r2SCAN + SOC gives TaNiAs (No. 62) (structure optimized with r2SCAN, axes chosen so that c > a > b) a ⟨v_F⟩ of 4.03 ×10⁵ m/s. HSE06 on r2SCAN+rVV10 geometries gives wurtzite Al0.75Sc0.25N doped with Zr (6.25% of cation sites), charge-compensated by cation vacancies (2.08% of cation sites) ((0001) film, +2% biaxial strain, one Al32Sc12Zr3N48 SQS) (remark: this method missed its lab check) a calculated electronic band gap (counting any defect levels) of 3.54 eV. r2SCAN-D4/SMD//B3LYP-D4 with 12 explicit outer waters gives the ligand substitution [Zn(H2O)6]²⁺ + C2H8N2 ⇄ [Zn(C2H8N2)(H2O)4]²⁺ + 2 H2O in aqueous medium (ligand, in any protonation state: ethylenediamine) (remark: the same calculation in ωB97M-V/SMD missed its lab check; the method's mean absolute error on like measurements is 1.9 log units; a structure keeps a stray imaginary mode) a log stability constant (log₁₀ K) at 25 °C of 9.8. ωB97X-D3(BJ) predicts that gaseous BO2⁺ (triplet, cation of: boron dioxide) has a B–O interatomic distance (central atom to ligand) of 1.297 Å and an angle subtended at B by two O atoms of 180 °. LAK on r2SCAN geometries gives an O atom (neighbours Zn at 1.90 Å (which has 3 O), Zn at 1.96 Å (4 O), In at 2.06 Å (3 O); 4.19 Å from the defect) at an O vacancy holding one H (charge 0; as H on metal; the missing O was bonded to 2 In and 1 Zn; nearest metals Zn at 1.7 Å, In at 2.3 Å, In at 2.4 Å, Ga at 3.2 Å and Ga at 3.7 Å) in amorphous InGaZnO4 of low density (4.75 g/cm³) (remark: not checked against measurements; a learned potential made the glass; this form is never the stable one in HSE06) an isotropic component of the ¹⁷O hyperfine tensor of -82.0 MHz, a smallest-magnitude principal value of the ¹⁷O hyperfine tensor of -65.0 MHz, an intermediate-magnitude principal value of the ¹⁷O hyperfine tensor of -65.0 MHz and a principal ¹⁷O hyperfine coupling constant of largest magnitude of -114 MHz. ωB97M-V//ωB97X-D3(BJ) predicts that Mo(CO)2(PF3)⁻(g) → Mo(CO)(PF3)⁻(g) + CO(g) (remark: not checked against measurements) has a reaction energy for dissociation at 0 K of 2.36 eV. harmonic transition-state theory on rev-vdW-DF2 gives the decomposition of surface-bound CH3CH to surface-bound CH3 and CH on silicon-terminated Mo3Si(110) (remark: this method missed its lab check on barriers) a log10(k_1/s⁻¹), forward step, T = 200 °C of -0.7, a log10(k_1/s⁻¹), forward step, T = 300 °C of 1.7, a log10(k_1/s⁻¹), forward step, T = 400 °C of 3.3 and a log₁₀(k_−1/s⁻¹), reverse step, per site with θ = 1 for each reacting adsorbate, T = 300 °C of -0.2. r2SCAN-D4//ωB97X-D3(BJ) gives the gas-phase dissociative electron attachment e⁻ + SnMe(OH) → SnMe⁻ + OH (remark: not checked against measurements) a thermodynamic energy threshold E_thr at 0 K of 2.84 eV. PBE0-D3(BJ)//ωB97X-D3(BJ) predicts that the gas-phase dissociative electron attachment e⁻ + Si(nBu)Cl3 → SiCl3⁻ + nBu (remark: not checked against measurements) has a thermodynamic energy threshold E_thr at 0 K of 0.95 eV. harmonic transition-state theory on rev-vdW-DF2 gives the loss of one H atom from adsorbed CH3N(CH2)CH3 to the Al/Sc-terminated Al3Sc(111) surface, leaving CH3N(CH2)CH2* and H* (remark: this method missed its lab check on barriers) a log10(k_1/s⁻¹), forward step, T = 200 °C of 1.5, a log10(k_1/s⁻¹), forward step, T = 300 °C of 3.5, a log10(k_1/s⁻¹), forward step, T = 400 °C of 4.9 and a log₁₀(k_−1/s⁻¹), reverse step, per site with θ = 1 for each reacting adsorbate, T = 300 °C of 1.7. rev-vdW-DF2 gives the reaction TiCpCl2* → TiCl2* + (Cp)* on Si-terminated C54-TiSi2(111) (remark: the saddle is mainly another motion than the bond's breaking) a transition-state Ti–C bond length for the bond being broken of 2.19 Å, a rigid-slab imaginary frequency at the first-order saddle point, given as a positive number of 49 cm⁻¹, a net QTAIM charge on the adsorbate in the transition state of -0.04 e and a ZPE correction to the forward barrier of -0.07 eV. r2SCAN on r2SCAN+rVV10 geometries predicts that one H2O molecule in hydrogenated amorphous silicon nitride (SiN:H) with 20% H (modelled as Si44N62H26) (at one cell's lowest site, centred 2.04 Å from the nearest atom of the undisturbed glass, closest contact O to H 1.95 Å) (remark: not checked against measurements; the glass is a bond-switching model; for the intact gas, which may also react with the glass) has a solution energy (relative to the free gas, negative if bound) of -0.50 eV. r2SCAN + transition-state theory with r2SCAN vibrations predicts that ditantalum silicide (Ta2Si) (No. 140) (0.2 atomic percent excess tantalum) (remark: this method missed its lab check on diffusion in compounds; a lower path may exist) has a diffusion activation energy Q of Si in the c direction at 300 °C (net atomic transport, not tracer) of 2.01 eV, a log10 of the mass-transport (non-tracer) diffusion coefficient of Si along the c axis in cm²/s at 100 °C of -29.8, a log10 of the mass-transport (non-tracer) diffusion coefficient of Si along the c axis in cm²/s at 300 °C of -20.3, a log10 of the mass-transport (non-tracer) diffusion coefficient of Si along the c axis in cm²/s at 400 °C of -17.7, a c-axis diffusion prefactor D_0 for net mass transport of Si (non-tracer) of 0.002 cm²/s and an activation volume for net-transport (non-tracer) diffusion of Si along the c axis of 0.34 atomic volumes. DLPNO-CCSD(T)/CBS//B3LYP-D4 plus ωB97M-V/SMD solvation with no outer waters predicts that the aqueous equilibrium [In(C2H7NO)(H2O)4]³⁺ + C2H7NO ⇌ [In(C2H7NO)2(H2O)2]³⁺ + 2 H2O (ligand, in any protonation state: ethanolamine) (remark: the same calculation in ωB97M-V/SMD missed its lab check; the method's mean absolute error on like measurements is 9.5 log units) has a log stability constant (log₁₀ K) at 25 °C of 9.0. ωB97M-V/SMD//B3LYP-D4 predicts that the first transition state in the aqueous cleavage of the Hf-N bond of Hf(OH)3-NH2 (a cluster model of the oxidised surface of a nitride of Hf) by HCl (3 further explicit waters, etchant at 1 mol/L, its parts already together, a path on which the metal first binds the new group; at this point: Hf-Cl forms) has a WBI of the Hf–N bond to the leaving group of 0.40, an IAO partial charge of the central Hf of 1.72 e, an IAO charge on the leaving N of -0.78 e and a WBI(Hf–Cl, forming) of 0.13. ωB97M-V//r2SCAN+rVV10 predicts that the reaction H2O(g) → OH* + H* (dissociative adsorption; OH goes to the Ga atom and H to the N atom) at two bonded surface atoms (bare Ga and bare N) on bare GaN(10-10) (surface supercell of 1.32 nm²) (remark: not checked against measurements) has an E_rxn (product vs. separated reactants) of -2.53 eV. HSE06-D3(BJ)//r2SCAN+rVV10 with a CCSD(T) cluster correction gives the reaction N-H* + InMe3 → N-InMe2* + CH4 (first ligand exchange) on α-cristobalite SiO2(101) with NH2 at an areal density of 4.9 × 10¹⁴ cm⁻² (simulation cell of area 1.63 nm²) (remark: r2SCAN+rVV10 missed its lab check on barriers; the surface is metastable, as it has a lower form) a transition-state energy above the adsorbed reactants of 1.52 eV, a relative energy of the TS (separated reactants = 0) of 0.31 eV and a reverse activation energy relative to the adsorbed products of 1.75 eV. r2SCAN+rVV10//PBE0-D3(BJ) gives the gas-phase reaction MoOBr3 → MoBr3 + O (remark: not checked against measurements) a Δ_rH(298 K) of 622.5 kJ/mol. ωB97M-V//ωB97X-D3(BJ) predicts that gaseous RuO2H2 (name: dihydridodioxoruthenium) has a Ru 4d character of the orbital vacated on vertical ionization of 62 %, an O 2p character of the orbital vacated on vertical ionization of 34 % and a root-mean-square (RMS) radius of the orbital from which the electron is removed in vertical ionization of 1.3 Å. r2SCAN gives diffusion of the N vacancy along the (10-13) twin boundary in WC-type TaN (remark: not checked against measurements) a migration barrier along [1-210] of 2.07 eV, a migration barrier along [30-3-2] of 4.51 eV, an excess migration barrier over bulk for the easiest direction of -2.24 eV and a migration barrier in the easiest direction minus the bulk's, plus the segregation energy of -4.87 eV. ωB97M-V/SMD//B3LYP-D4 gives the aqueous cleavage of the Si-N bond of SiF3-N(SiH3)2 (a cluster model of silicon nitride) by H3PO4 (3 further explicit waters, etchant at 1 mol/L, associative path) (remark: this method missed its lab check; ωB97M-V's Si-N barriers are far below those from measured etch rates) a Δ‡G at 25 °C (greatest increase from the reactants or any preceding local minimum) of 44.0 kJ/mol, a log10 of the pseudo-first-order Eyring rate constant per bond in s⁻¹ at 25 °C and 1 mol/L etchant of 5.1 and a decimal logarithm of the second-order Eyring rate coefficient per bond in dm³ mol⁻¹ s⁻¹ at 25 °C and infinite dilution of 5.1. r2SCAN+rVV10 predicts that atomic H adsorbed on fluorinated rutile GeO2(110), with 5.6 terminal F and 5.6 bridging F per nm² (surface coverage 0.93 /nm²) (remark: a self-trapped state could be lower; the gap nearly closes, so it's sensitive to the cell and method) has a shortest adsorbate–surface H–F distance of 1.03 Å. HSE06-D3(BJ)//r2SCAN+rVV10 predicts that the reaction H* + H* → H2(g) (recombinative desorption) at two bonded surface atoms (Ga-H and N-H) on otherwise clean GaN(10-10), with one In atom in the nearest like top site that isn't bonded to the site (surface supercell of 1.32 nm²) (remark: r2SCAN+rVV10 missed its lab check on barriers) has an activation energy barrier (E_a) of 2.53 eV and a reverse activation energy from the adsorbed products of 0.69 eV. PBE0-D3(BJ)//ωB97X-D3(BJ) predicts that the reaction PCl2(g) + e⁻ → PCl⁺(g) + Cl(g) + 2e⁻ (remark: not checked against measurements) has a thermodynamic energy threshold E_thr at 0 K of 12.64 eV.